First-principles data

Formula, Symmetry, Functional, Net magnetic moment [μB per atom]
Mn2CoB2, Cmmm, MGGAC, 1.42